Calculated properties

C$_{14}$H$_{9}$ClN$_{2}$O$_{2}$S (space group P$\bar{1}$, no. 2) by r²SCAN → r2SCAN gap without SOC 2.25 eV
C$_{12}$H$_{2}$F$_{8}$N$_{2}$S$_{4}$ (space group P2$_{1}$/c, no. 14) by r²SCAN → r2SCAN gap without SOC 2.90 eV
Rb$_{2}$Zn$_{5}$P$_{4}$ (space group Cmcm, no. 63) by r²SCAN → r2SCAN gap without SOC 1.03 eV
CsCl-type RbBr by r²SCAN → r2SCAN gap without SOC 4.97 eV; vs observed: RbBr (rocksalt, Fm-3m): band gap 7.4 eV